How well do first-principles methods describe BaSm2Se4 (Pnma)?

Density
- calculated, r2SCAN+rVV10: 6.01 g/cm³
- lab: 6 g/cm³ (CaFe2O4 type, pycnometry)
- lab: 6.02 g/cm³ (CaFe2O4 type, X-ray density)